{"formula": "F1 In1 Mo1 O4", "sg": "No. 12", "case": "under 3 GPa", "xc": "HSE06 hybrid DFT", "calculated band gap [eV]": 5.36}
{"formula": "P2S3", "sg": "P21/c", "xc": "HSE06+D3(BJ)", "calculated band gap [eV]": 3.21}